TiSi₃O₈ (C2), external pressure of 9 GPa; PBEsol; lattice constant a 6.596 Å; lattice constant b 6.458 Å; lattice constant c 6.298 Å; density 3.221 g/cm³; mean distance to the nearest neighbour 1.635 Å; mean distance from the Ti site to its 4 nearest neighbours 1.805 Å
KScO₂ (R3̄m), -1.6% (0001) biaxial strain; PBE; lattice constant a 3.196 Å; lattice constant c 18.59 Å; density 3.515 g/cm³; mean distance to the nearest neighbour 2.293 Å; shortest distance from K to its first shell of neighbours 2.713 Å; longest distance from K to its first shell of neighbours 2.713 Å; vs measured: unstrained KScO2 (α-NaFeO2 type, R-3m): a = 3.22, c = 18.3 Å (powder), density = 3.46 g/cm³ (powder)
RuRh₃Co₂ (C2/m); PBEsol; lattice constant a 4.539 Å; lattice constant b 7.833 Å; lattice constant c 4.478 Å; density 11.68 g/cm³; mean distance to the nearest neighbour 2.573 Å; β of the conventional cell 109.6 °
Ca₂ScTe₃F (I4mm), external pressure of 3 GPa; PBE; lattice constant a 5.459 Å; lattice constant c 13.81 Å; density 4.253 g/cm³; mean distance to the nearest neighbour 2.485 Å; mean distance from the Ca site to its first shell of neighbours 2.913 Å